DFT results

We ran r2SCAN+rVV10 on Ge2SeS3 (Cm, no. 8) and found that its hydrostatic pressure coefficient of the energy gap is -220 meV/GPa, its theoretical volume deformation potential of the band gap a_V is 2.51 eV, its theoretical direct band gap deformation potential ∂E_g,dir/∂ln V is 1.32 eV and its incompressibility K is 11.4 GPa.